{"compound": "interstitial H near the interfaces of HfO2 on an interfacial SiO2 layer on Si(110)", "system": "1.8 Å into the amorphous SiO2 from interface 1, the upper (110) face of Si against SiO2, bonded to 1 O at charge +1, bonded to 1 Hf + 1 Si at charge -1", "method": "HISS", "remark": "one site in one model; its depth differs with its charge; the same calculation in HSE06 missed its lab check", "ε(+1/-1) − E_VBM, Si [eV]": 0.92}
{"compound": "V_O near the a-HfO2/a-InGaZnO4 interface", "system": "within non-crystalline InGaZnO4, 0.8 Å from interface no. 1", "method": "TASK", "remark": "one site in one model; one charge is only metastable; a nearby site is lower; a lower state of another sort isn't counted; includes a wider rearrangement of the stack; a lower structure may be missing; the same calculation in HSE06 missed its lab check", "ε(+2/+1) − E_VBM, a-InGaZnO4 [eV]": 3.77}
{"compound": "monoclinic zirconium oxide", "system": "La_Zr-Ti_Zr associate, charge 0, spin 1/2, about C1 symmetry, nucleus: O with 1 Ti at 1.89 Å, 1 Zr at 2.14 Å, 1 O at 2.16 Å and 1 La at 2.50 Å, 2.16 Å from the atom with the most spin", "method": "HSE06", "remark": "a lower, rearranged state exists", "isotropic part of the ¹⁷O hyperfine tensor [MHz]": -55.6, "¹⁷O anisotropic hfi parameter (A∥ − a)/2 [MHz]": -52.7, "nuclear quadrupole coupling constant of ¹⁷O [MHz]": -4.68, "ηQ": 0.75, "N↑ − N↓ in the atom's Voronoi cell [electrons]": 0.323, "net s-electron spin within the atom's projector augmented-wave sphere [electrons]": 0.009}
{"compound": "β-Si3N4(0001) with 6.0 Si-H and 6.0 NH per nm²", "system": "O atom (in OH; bonded to H, and to Si of the surface; donating an H bond to N) of reacted O3 (split into OH (with H from the slab, on Si), O (on Si) and O (on N)), at a coverage of 0.67/nm²", "method": "r2SCAN ΔSCF on r2SCAN+rVV10 geometries", "remark": "its lab check passed, but had no case like this; other products may be lower", "binding energy Eb of the oxygen 1s level with respect to the vacuum level of the surface without adsorbates (calibrated to one measured line) [eV]": 536.53}
{"compound": "wurtzite AlN", "space_group": "P63mc", "system": "Ge on Al's site next to Li on Al's site, charge +1, spin 1, about C1 symmetry, nucleus: Ge with 4 N at 1.82 to 1.89 Å, part of the defect, 5.01 Å from the atom with the most spin", "method": "HSE06", "remark": "the ground state is unsure; the isotropic part lacks core polarization", "⁷³Ge isotropic HF parameter a [MHz]": 0.35, "anisotropic ⁷³Ge hyperfine coupling constant b (A∥ = a + 2b) [MHz]": -0.04}
{"compound": "amorphous InGaO_x (In/Ga = 2/1)", "system": "O atom (neighbours Ga at 2.01 Å (which has 5 O), In at 2.14 Å (5 O), In at 2.15 Å (6 O), In at 2.37 Å (6 O)), quenched, defect-free, sample ID 4, 1 eV broadening applied, energy calibrant: measured ZnO peak", "method": "r2SCAN with a full core hole", "remark": "such values missed their lab check; a learned potential made the glass", "onset energy of the oxygen K-edge NEXAFS spectrum at the 0.25 Mb level [eV]": 531.85, "normalized first moment of the O K-edge XAS spectrum over 528–548 eV [eV]": 538.58, "energy position of peak 1 of 3 in the O K-edge X-ray absorption near-edge structure [eV]": 533.3, "E_peak (O K-edge XAS, 2nd of 3 peaks) [eV]": 537.4, "position of the 3rd of 3 oxygen K-edge X-ray absorption peaks [eV]": 540.6}
{"compound": "TiN", "space_group": "Fm-3m", "system": "open step along [11-2] on the N-ended (111) surface, unreconstructed, one layer high, from the vicinal (243) surface with terraces 8.9 Å wide, lowest-energy edge termination in PBEsol at midway chemical potentials, whose least coordinated atom is N with 3 neighbours, with 1 fewer N atom per period than the crystal and its terraces would have", "method": "LDA on rescaled PBEsol geometries", "remark": "such dipoles came out smaller than the few measured ones", "step-edge dipole p_step per unit cell along the step (positive if the work function drops) [D]": 2.423}
{"compound": "orthorhombic TiSi (titanium monosilicide)", "space_group": "Pnma", "system": "Sc diffusion via vacancies, on the Ti site, paired with a V_Ti, axes b < c < a, rich limits from the pure elements or spontaneous vacancy formation, competing phases ignored", "method": "PBEsol on r2SCAN geometries", "remark": "the same calculation in r2SCAN missed its lab check; diffusion in real samples may be far faster", "Ea for diffusion, equilibrium cv, Ti-rich [eV]": 6.65, "Ea for diffusion, equilibrium cv, Si-rich [eV]": 4.94}
{"compound": "(Li, Hf)-codoped w-GaN with Li on 2.08% and Hf on 4.17% of cation sites", "system": "no applied stress, one quasirandom Ga45Hf2LiN48 supercell, single-domain homogeneous reversal by way of the h-BN-type structure", "method": "LDA", "remark": "not checked against measurements", "energy barrier for polarization reversal [meV per formula unit]": 408.4, "end-point energy difference of the switching path (final minus initial) at fixed dopant arrangement [meV per formula unit]": -1.1, "½ΔP on switching, c-axis component [μC/cm2]": 134.1}
{"compound": "rhombohedral ZnInGaO4 (IGZO)", "space_group": "R3m", "system": "Ge_In center, single-mode RTA at T = 300 K, ordered approximant, net defect charge +1 e, 1×10²⁶ defects/m³, e-ph scattering omitted", "method": "r2SCAN + T-matrix and Boltzmann transport", "remark": "this method missed its lab check on dopants that give free carriers; the defect's scattering is probably a little low; the real, disordered material conducts heat much less well", "phonon MFP Λ at κ_cum/κL = 50% [nm]": 190}
{"compound": "Mo(CH2CHCHCH2)3* → Mo(CH2CHCHCH2)2(CH2CHCHCH)* + H* on Mo(110) precovered with 11.4 O/nm²", "system": "surface cell area 1.75 nm²", "method": "optB88-vdW//rev-vdW-DF2", "remark": "the same calculation in rev-vdW-DF2 missed its lab check on clean surfaces' barriers; the layer has a lower arrangement that the search missed; a lower path may have been missed; any barrier to entering the layer is left out", "transition-state energy relative to the gas-phase reactant [eV]": -1.32}
{"compound": "reaction Ru(Me-amd)2(CO)2* → Ru(CH3NC(CH3)NCH2)(Me-amd)(CO)2* + H* on Al-terminated RuAl(100) precovered with 14.9 Al per nm²", "system": "1.61 nm² cell, Me-amd: N,N'-dimethylacetamidinate", "method": "optB88-vdW//rev-vdW-DF2", "remark": "the same calculation in rev-vdW-DF2 missed its lab check on clean surfaces' barriers; the surface itself rearranges; the layer is metastable", "energy barrier for the surface reaction from the adsorbed initial state [eV]": 1.54, "transition-state energy relative to the gas-phase reactant [eV]": -0.99}
{"compound": "O vacancy with added H near the interface of amorphous Al2O3 on monolayer MoS2", "system": "within non-crystalline Al2O3, 1.5 Å from interface no. 1", "method": "HISS", "remark": "one site in one model; not checked against measurements", "binding energy with respect to atomic H (positive = exothermic binding), q = +1 → +1 [eV]": 3.95}
{"compound": "zinc-blende SiGe", "system": "P_Si-Vac_Ge associate, ordered alloy, total magnetic moment 0 μB for q = -1 and 1 μB for q = -2", "method": "HSE06", "remark": "the same atoms are lower as another defect; such values missed their lab check", "full width at half maximum of the emission band at 0 K for hole capture at charge -2 [eV]": 0.11}
{"compound": "P21/c monoclinic Hf0.5Zr0.5O2 with 6.25% La and 6.25% Gd cation-site substitution and 3.12% compensating O-site vacancies", "system": "stress-free, Hf14Zr14La2Gd2O62 SQS supercell, one configuration", "method": "HSE06 on r2SCAN+rVV10 geometries", "remark": "not checked against measurements; 4f levels left out", "highest occupied level relative to that of the polar Pca2_1 phase, aligned at the anions [eV]": 0.08, "conduction-band-minimum shift from the polar Pca21 phase's value, anion-aligned [eV]": -0.29}
{"compound": "hexagonal TaB2 (tantalum diboride)", "space_group": "P6/mmm", "system": "Re_Ta center", "method": "optB86b-vdW on r2SCAN geometries", "remark": "not checked against measurements", "heat of solution of rhenium (references: bulk Re and bulk Ta) [eV]": 2.66}
{"compound": "orthorhombic Mo2C (molybdenum hemicarbide)", "space_group": "Pbcn", "system": "Os_Mo center", "method": "RPBE on r2SCAN geometries", "remark": "not checked against measurements", "heat of solution of osmium (references: bulk Os and bulk Mo) [eV]": 1.15}
{"compound": "hexagonal TaN (tantalum mononitride)", "space_group": "P-6m2", "system": "vanadium-for-Ta substitution", "method": "optB86b-vdW on r2SCAN geometries", "remark": "not checked against measurements", "heat of solution of vanadium (references: bulk V and bulk Ta) [eV]": 0.23}
{"compound": "N dangling bond (backed by three Si) near the interface of Si3N4 on Si(111)", "system": "5.2 Å into the amorphous Si3N4 from interface 1, total charge 0, reaction: N-H → bare N + H on a nearby anion", "method": "HISS + transition-state theory with a kT/h prefactor", "remark": "one path at one site in one model; not checked against measurements", "log10(kf/s⁻¹) with zero-point energy correction at 125 °C": 3.5, "log10(kf/s⁻¹) with zero-point energy correction at 400 °C": 7.6, "log10 of the reverse-reaction rate per second with zero-point vibrational energy correction, 125 °C": 6.7, "log10 of the reverse-reaction rate per second with zero-point vibrational energy correction, 400 °C": 9.4}
{"compound": "initially clean monoclinic WO3(001) with 5.5 HCl per nm² adsorbed", "system": "reaction HCl(g) → HCl(surface, split or whole), 1.08 nm² surface cell", "method": "r2SCAN+rVV10", "remark": "not checked against measurements", "mean ΔE_rxn from zero up to this coverage [eV]": -0.85, "coverage-averaged reaction energy, 3.7 nm⁻² → this coverage [eV]": -0.69}
{"compound": "O diffusion along the coincidence interface of Ru(0001) with Si-terminated 3C-SiC(111)", "system": "4:3 surface unit cells, twist angle 30°, in-plane strain in SiC of 1.4% and 1.4%", "method": "PBEsol", "remark": "the same calculation in r2SCAN missed its lab check; an idealized interface", "diffusion barrier of interstitial O along [2-1-10] [eV]": 1.42, "diffusion barrier of interstitial O along [01-10] [eV]": 1.42}
{"compound": "cubic SiC (carborundum)", "space_group": "F-43m", "system": "under (001)[100] shear, all other stress components relaxed", "method": "r2SCAN", "initial shear modulus [GPa]": 263}
{"compound": "Sn-substituted hexagonal MoSi2(10-11) (one Mo site, 4.6 Å below the Si-terminated surface)", "method": "r2SCAN+rVV10 on rescaled rev-vdW-DF2 geometries", "remark": "the same calculation in rev-vdW-DF2 missed its lab check on pure metals", "substitution energy referenced to solid α-Sn and solid Mo [eV]": 5.60}
{"compound": "ZrSiO4", "space_group": "I41/amd", "system": "interstitial Al, with the pure elements as reservoirs", "method": "HSE06", "remark": "a lower state may be missing; not checked against measurements", "midgap formation energy [eV]": -0.17, "q minimizing the formation energy E_f(q) at EF = Eg/2 above the VBM [e]": 3, "formation energy (charge +3, Fermi level at VBM) [eV]": -9.86, "formation energy (charge +1, Fermi level at VBM) [eV]": -0.23, "formation energy (charge 0, Fermi level at VBM) [eV]": 5.26}
{"compound": "clean Ru(0001) surface", "system": "band of the bend of CH bonded to two C and N (mixed with the rock of CH3 bonded to C; the lower in wavenumber of 2 such; 2 modes per cell) at the reacting site after the step SiH3(NiPr2) → SiH3* + NiPr2*, cell area 1.0 nm²", "method": "r2SCAN+rVV10", "remark": "such values missed their lab check in r2SCAN+rVV10; the product may have lower forms", "position of the band's lowest-lying mode in the harmonic approximation [1/cm]": 1249, "harmonic vibrational frequency of the band's highest mode [1/cm]": 1255}
{"compound": "amorphous GaZnO_x (Ga/Zn = 5/1)", "system": "O atom (bonded to 3 Ga; 3.69 Å from the defect) at interstitial H (charge -1; as H on metal; nearest metals Zn at 1.6 Å, Ga at 1.8 Å, Ga at 2.7 Å, Ga at 2.8 Å and Ga at 2.8 Å)", "method": "r2SCAN", "remark": "such values missed their lab check; a learned potential made the glass; usually not the lowest form at this charge", "¹⁷O quadrupolar coupling constant C_Q [MHz]": 5.72, "asymmetry parameter η of the electric field gradient tensor": 0.70}
{"compound": "LaCl3 surface with (10-10) orientation", "system": "ligand transfer Cl* + Zn(C2H5)2 → C2H5* + ZnCl(C2H5), which hands C2H5 to a top La atom (originally bonded to 8 Cl), 1.96 nm² surface cell", "method": "rev-vdW-DF2//r2SCAN+rVV10", "remark": "not checked against measurements", "adsorption energy before reaction (negative if bound) [eV]": -0.73, "ΔEr from isolated reactants to desorbed products [eV]": 1.00, "ΔE from separated reactants to adsorbed products, prior to desorption [eV]": 0.16, "energy to desorb the gaseous product [eV]": 0.83}
{"compound": "aqueous [WO3(C6H5O3)(OH)]²⁻", "system": "distorted octahedral, singlet, ligand bound by 1 carbonyl O and 1 phenolic O; ligand, in any protonation state: maltolate", "method": "B3LYP-D4/C-PCM with no outer waters", "largest harmonic wavenumber [1/cm]": 3821}
{"compound": "Pt(111) clean surface", "system": "reaction Me* → CH2* + H* (ligand's decomposition on a metal; following CH4 → Me* + H), 1.07 nm² surface cell", "method": "rev-vdW-DF2//r2SCAN+rVV10", "remark": "not checked against measurements; its electronic state is in doubt", "ΔE_rxn [eV]": 0.19}
{"compound": "CH3-treated Si dangling bond (N3 back-bonded) near the Si3N4/GaN interface on the polar faces", "system": "1.0 Å from the N-face GaN (000-1) interface (interface 2) into the amorphous Si3N4", "method": "r2SCAN", "remark": "one site in one model; this method missed its lab check", "carbon-hydrogen bond length, charge state 0 [angstrom]": 1.066, "harmonic C-H bond-stretching frequency, q = 0 [1/cm]": 3330, "anharmonic C-H stretch vibration wavenumber, q = 0 [1/cm]": 3214, "harmonic ω(C-D) at charge state 0 [1/cm]": 2445, "anharmonic ν(C-D), q = 0 [1/cm]": 2382}
{"compound": "the reaction HCOOH* → CHOH* + O* on Rh(211) precovered with 1.7 acac per nm²", "system": "1.78 nm² cell, acac: acetylacetonate", "method": "optB88-vdW//rev-vdW-DF2", "remark": "the same calculation in rev-vdW-DF2 missed its lab check on clean surfaces' barriers; the clean surface's cell may differ in width", "transition-state destabilization relative to the clean surface, both energies referenced to the gas (positive = less stable) [eV]": 0.11}
{"compound": "hydroxylated (001) face of monoclinic-phase HfO2 bearing 7.6 bridging OH groups per square nanometer", "system": "surface O atom (bonded to H and Hf, and to Zr of the adsorbate; 0.4 Å above the adsorbate-free surface's top heavy atom) beside reacted Zr(NMe2)4 (turned into C8H26N4Zr (with H2 from the slab, on O)), at a coverage of 0.95/nm²", "method": "PBEsol ΔSCF on r2SCAN+rVV10 geometries", "remark": "its lab check passed, but had no case like this; other products may be lower", "binding energy Eb of the oxygen 1s level with respect to the vacuum level of the surface without adsorbates (calibrated to one measured line) [eV]": 536.68, "O 1s CLS relative to the substrate component [eV]": 1.28}